With RPBE, we obtain for gallium(III) arsenide (space group F-43m) (constant hydrostatic P = −2 GPa, (111)[11-2] shear, other σij relaxed, stress and strain referenced to the state under P alone) (remark: not checked against measurements; another distortion may set in much earlier) an ideal shear strength (first maximum of the true stress) of 5.41 GPa and a shear strain (engineering) at peak stress of 35 %. Calculations on iridium (space group Fm-3m) ((111)[11-2] shear at a constant hydrostatic pressure of 4 GPa, other stress components relaxed, stress and strain relative to the hydrostatic state) with r²SCAN (remark: not checked against measurements; in r2SCAN an instability sets in before the peak) yield an ideal shear strength (first maximum of the true stress) of 20.8 GPa and a shear strain (engineering) at peak stress of 15.1 %. Calculations on germanium (space group Fd-3m) (constant hydrostatic P = −2 GPa, (111)[11-2] shear, other σij relaxed, stress and strain referenced to the state under P alone) with PBEsol (remark: not checked against measurements) yield an ideal shear strength (first maximum of the true stress) of 4.90 GPa and a shear strain (engineering) at peak stress of 28 %. Calculations on NiSi (space group Pnma) (MnP-type structure, axes b < a < c, in shear on (001) along [010], other stresses relaxed) with r²SCAN (remark: this method missed its lab check; not well converged with the k-mesh, so an early peak may not be real) yield an ideal shear strength (first maximum of the true stress) of 8.81 GPa and a τ_ideal/G of 0.073. Calculations on platinum (space group Fm-3m) (sheared along [11-2] on (111), cell otherwise free to relax) with RPBE (remark: the same calculation in r2SCAN missed its lab check; so low a stress is rough, and there may be a later peak; sensitive to the electronic smearing) yield an ideal shear strength (first maximum of the true stress) of 1.22 GPa. Calculations on BN (space group F-43m) (in shear on (111) along [1-10], other stresses relaxed) with PBEsol (remark: the same calculation in r2SCAN missed its lab check; the crystal gives way abruptly) yield an ideal shear strength (first maximum of the true stress) of 74.6 GPa. Calculations on lithium tantalate (space group R3c) (LiNbO3-type, (01-12)[0-111] shear, other stress components relaxed) with r²SCAN (remark: this method missed its lab check) yield an ideal shear strength (first maximum of the true stress) of 13.9 GPa and a τ_ideal/G of 0.159. Calculations on aluminum nitride (space group P6_3mc) (B4 structure, fully relaxed (pure) shear in the (11-20)[0001] system) with RPBE (remark: the same calculation in r2SCAN missed its lab check; in r2SCAN an instability sets in before the peak) yield an ideal shear strength (first maximum of the true stress) of 25.6 GPa. Calculations on molybdenum (space group Im-3m) (sheared along [100] on (001), cell otherwise free to relax) with r²SCAN (remark: this method missed its lab check) yield an ideal shear strength (first maximum of the true stress) of 22.0 GPa and a τ_ideal/G of 0.219. With RPBE, we obtain for gallium(III) nitride (space group P6_3mc) (wurtzite, (0001)[1-100] shear under constant 2 GPa hydrostatic tension, other stress components relaxed, stress and strain relative to the hydrostatic state) (remark: not checked against measurements) an ideal shear strength (first maximum of the true stress) of 18.8 GPa and a shear strain (engineering) at peak stress of 33 %. With RPBE, we obtain for ZrN (space group Fm-3m) (in shear on (111) along [11-2], other stresses relaxed) (remark: the same calculation in r2SCAN missed its lab check; in r2SCAN an instability sets in before the peak) an ideal shear strength (first maximum of the true stress) of 35.9 GPa. With r²SCAN, we obtain for copper (space group Fm-3m) (sheared along [1-10] on (110), cell otherwise free to relax) (remark: this method missed its lab check) an ideal shear strength (first maximum of the true stress) of 2.49 GPa and a τ_ideal/G of 0.085. Calculations on tantalum mononitride (space group P-6m2) (WC-type, (10-11)[-12-10] shear, other stress components relaxed) with PBEsol (remark: the same calculation in r2SCAN missed its lab check) yield an ideal shear strength (first maximum of the true stress) of 31.3 GPa. With HSE06 on r2SCAN geometries, we obtain for zinc(II) oxide (space group P6_3mc) (B4 structure, fully relaxed (pure) shear in the (10-10)[-12-10] system) (remark: the same calculation in r2SCAN missed its lab check) a theoretical strength in shear τth (estimated at the strain of the r²SCAN stress peak) of 7.84 GPa. Calculations on tantalum metal (space group Im-3m) (sheared along [001] on (110), cell otherwise free to relax) with r²SCAN (remark: this method missed its lab check; in r2SCAN an instability sets in before the peak) yield an ideal shear strength (first maximum of the true stress) of 15.8 GPa and a τ_ideal/G of 0.217. Calculations on aluminium oxide (space group R-3c) (corundum phase, relaxed shear deformation on the (0001) plane in the [2-1-10] direction) with RPBE (remark: the same calculation in r2SCAN missed its lab check) yield an ideal shear strength (first maximum of the true stress) of 14.1 GPa. Calculations on titanium disilicide (space group Fddd) (C54 phase, b < a < c, (011)[0-11] shear, all other stress components relaxed) with r²SCAN (remark: this method missed its lab check) yield an ideal shear strength (first maximum of the true stress) of 21.0 GPa and a τ_ideal/G of 0.149. With r²SCAN, we obtain for zirconium diboride (space group P6/mmm) (AlB2-type, (11-22)[-1-123] shear, other stress components relaxed) (remark: this method missed its lab check) an ideal shear strength (first maximum of the true stress) of 41.4 GPa and a τ_ideal/G of 0.221. With r²SCAN, we obtain for Si (space group Fd-3m) (in shear on (111) along [-1-12], other stresses relaxed) (remark: this method missed its lab check; in r2SCAN an instability sets in before the peak) an ideal shear strength (first maximum of the true stress) of 13.9 GPa and a τ_ideal/G of 0.229. With PBEsol, we obtain for LN (space group R3c) (LiNbO3-type, (01-12)[01-1-1] shear, other stress components relaxed) (remark: the same calculation in r2SCAN missed its lab check; the functionals may not fail in the same way) an ideal shear strength (first maximum of the true stress) of 9.41 GPa. With HSE06 on r2SCAN geometries, we obtain for silicon carbide (space group P6_3mc) (polytype 4H, shear plane (11-22), shear direction [11-2-3], other σij = 0) (remark: the same calculation in r2SCAN missed its lab check) a theoretical strength in shear τth (estimated at the strain of the r²SCAN stress peak) of 58.4 GPa. With RPBE, we obtain for aluminum (space group Fm-3m) (sheared along [1-10] on (110), cell otherwise free to relax) (remark: the same calculation in r2SCAN missed its lab check; in r2SCAN an instability sets in before the peak) an ideal shear strength (first maximum of the true stress) of 5.00 GPa. Calculations on an ordered alloy with S on 1 of 8 P sites in indium(III) phosphide (space group F-43m) (In8P7S (F-43m), uncharged cell, pure shear stress on (111) along [11-2], other stresses zero) with r²SCAN (remark: not checked against measurements; another distortion may set in much earlier; earlier instabilities weren't tested) yield an ideal shear strength (first maximum of the true stress) of 3.11 GPa, a shear strain (engineering) at peak stress of 43.9 % and an ideal shear strength change (τ_alloy − τ_host)/τ_host of -34.6 %. With PBEsol, we obtain for silicon dioxide (space group P3_121) (α-quartz structure, (10-11)[-12-10] shear, all other stress components relaxed) (remark: the same calculation in r2SCAN missed its lab check; the functionals may not fail in the same way; the indices depend on the axes' setting, which may be turned 180° about c from the usual one) an ideal shear strength (first maximum of the true stress) of 17.5 GPa.